Within AM05, AlGaLiSc (space group Pmmm) is found to have a density of states within about 0.2 eV of the Fermi energy of 0.495 states/eV per atom and an average band velocity magnitude at EF of 4.972 10⁵ m/s.

V2HfScP2 (space group I4mm) was studied in AM05, where its density of states within about 0.2 eV of the Fermi energy equals 0.402 states/eV per atom.

Within WC, AlIn2As3 (space group P-3m1) (remark: doubtful) is found to have a density of states within about 0.2 eV of the Fermi energy of 0.489 states/eV per atom.

InAgAu4 (space group C2/m) was studied in PBEsol, where its density of states within about 0.2 eV of the Fermi energy equals 0.318 states/eV per atom, its GH equals 19.57 GPa, its Hill-averaged Young's modulus equals 56.16 GPa, its ν_VRH equals 0.434, its longitudinal wave speed cL in a polycrystal equals 3.255 km/s and its vt (polycrystal) equals 1.108 km/s.

Zr2Cr3Ir (space group R-3m) was studied in r²SCAN, where its density of states within about 0.2 eV of the Fermi energy equals 0.951 states/eV per atom.

Within rMS-RPBEl, ordered In0.5Al0.5Ag3 (space group P4/mmm) is found to have a density of states within about 0.2 eV of the Fermi energy of 0.284 states/eV per atom.

hcp Pb (space group P6_3/mmc) was studied in PBEsol, where its density of states within about 0.2 eV of the Fermi energy equals 0.535 states/eV per atom, its average band velocity magnitude at EF equals 11.93 10⁵ m/s, its GH equals 13.38 GPa, its Hill-averaged Young's modulus equals 36.76 GPa, its elastic stiffness constant C11 equals 68.48 GPa and its elastic stiffness constant C12 equals 44.38 GPa. Experiment gives Pb (Fm-3m) a shear modulus of 5.59 GPa (293 K, typical value) and a Young's modulus of 16 GPa.

Mo2V5 (space group I4/mmm) (at p = 2.5 GPa) was studied in AM05, where its density of states within about 0.2 eV of the Fermi energy equals 1.200 states/eV per atom.